Computed values

hydroxylated hexagonal La2O3(0001), with 10.0 OH per nm², C atom (in CH4AlO; bonded to 3 H and Al) of the adsorbed product of the step O-AlMe2* + H2O → O-AlMe(OH)* + CH4 (earlier: AlMe3 monomer binds at O-H and loses Me as CH4), coverage 0.83 per nm² by r2SCAN ΔSCF on r2SCAN+rVV10 geometries (remark: its lab check passed, but had no case like this; one of several forms of this termination; the surface is metastable, as it has a lower form; the product may have lower forms; a little less sure, as it converged slowly) → C 1s BE (vs. E_vac of the adsorbate-free surface, one-point calibration to experiment) 287.78 eV
C-type (bixbyite) Y₂O₃(111) without adsorbates, F atom (in F5Mo; bonded to Mo; F-Mo 1.86 Å) of reacted MoF6 (split into F5Mo (on O and Y) and F (on Y)), areal coverage of 0.52 per square nanometer by PBEsol ΔSCF on r2SCAN+rVV10 geometries (remark: its lab check passed, but had no case like this; other products may be lower; less sure, as electrons probably drifted into a level that the hole pulls down) → F 1s BE (vs. E_vac of the adsorbate-free surface, one-point calibration to experiment) 689.60 eV
layered hexagonal (held flat) Al0.75Sc0.25N with Si on 6.25% of the cation sites and compensating vacancies on 2.08% of the cation sites, clamped to the wurtzite phase's (0001) plane at +3% biaxial strain, one quasi-random Al32Sc12Si3N48 cell by r²SCAN (remark: not checked against measurements) → ΔE relative to the wurtzite film 130.4 meV per formula unit
α-cristobalite SiO₂(101) with a single-silanol density of 4.9 nm⁻², band of the O-H stretch of weakly hydrogen-bonded OH bonded to Si (the higher in wavenumber of 2 such; 2 modes per cell) at the reacting site before the step Ge-O-H* + HfCl4 → Ge-O-HfCl3* + HCl (earlier: GeCl4 binds at O-H and loses Cl as HCl, then H2O replaces the grafted group's Cl with OH, releasing HCl (three times)), cell area 1.6 nm² by r2SCAN+rVV10 (remark: such values missed their lab check in r2SCAN+rVV10) → harmonic band position averaged over modes with intensities as weights 3764 cm^-1, harmonic vibrational frequency upon H-to-D isotopic substitution 2742 cm^-1